## InTeS [Cmcm]
r2SCAN+rVV10 results
Bader volume averaged over In sites: 17.7 Å³
Bader volume averaged over Te sites: 33.7 Å³
Bader volume averaged over S sites: 27.1 Å³

## triclinic LaY4Sc2 [P1]
r2SCAN results
Bader volume averaged over La sites: 36.6 Å³
Bader volume averaged over Y sites: 29.6 Å³
Bader volume averaged over Sc sites: 33.6 Å³

## rhombohedral ordered TlBr0.2Cl0.8 [R-3m]
r2SCAN+rVV10 results
Bader volume averaged over Tl sites: 32.2 Å³
Bader volume averaged over Br sites: 38.5 Å³
Bader volume averaged over Cl sites: 32.3 Å³

## orthorhombic Sm3SbO7 [Cmcm]
r2SCAN results
Bader volume averaged over Sm sites: 15.3 Å³
Bader volume averaged over Sb sites: 9.1 Å³
Bader volume averaged over O sites: 14.2 Å³

## monoclinic Sr4Zr4O11 [Pm]
r2SCAN results
Bader volume averaged over Sr sites: 17.0 Å³
Bader volume averaged over Zr sites: 12.9 Å³
Bader volume averaged over O sites: 14.5 Å³

## YIrCuGe2 [I-4m2]
r2SCAN results
Bader volume averaged over Y sites: 15.5 Å³
Bader volume averaged over Ir sites: 22.3 Å³
Bader volume averaged over Cu sites: 13.2 Å³
Bader volume averaged over Ge sites: 17.7 Å³

## orthorhombic YBCO6.5 (Ba4Y2Cu6O13) [Fmmm]
r2SCAN+U results
Bader volume averaged over Ba sites: 23.0 Å³
Bader volume averaged over Y sites: 11.9 Å³
Bader volume averaged over Cu sites: 11.9 Å³
Bader volume averaged over O sites: 12.8 Å³

## hexagonal Sc3Ti [P63/mmc]
r2SCAN results
Bader volume averaged over Sc sites: 17.6 Å³
Bader volume averaged over Ti sites: 38.6 Å³